* BC$_2$Sc$_2$ (space group I4/mmm): PBEsol ρ$_{ph}$(300 K) in the ab plane 25.97 uOhm cm, c-axis electron-phonon resistivity at 300 K 11.23 uOhm cm, λ$_{ep}$ 0.290, conduction-electron mean free path at 300 K 8.370 nm